First-principles data

Formula	System	Theory	Remark	log10 of the relative uptake rate on W(110) versus HfO$_2$ at 250 °C
bare W(110) versus amorphous HfO2 with 6.7 OH per nm²	initial uptake of MoO2Cl2 after the inhibitor (dimethylamino)trimethylsilane (100 Pa; a layer with a one-molecule gap in each cell wherever it stays), precursor at 10 Pa	transition-state theory on optB88-vdW//r²SCAN+rVV10 (no better than guessing on published processes)	r2SCAN+rVV10 missed its lab check on sticking probabilities; first steps on ideal surfaces, not a film's selectivity; one patch of a glass that a learned potential made; this approach missed its lab check on selectivity; uptake on W(110) may be too high	0.0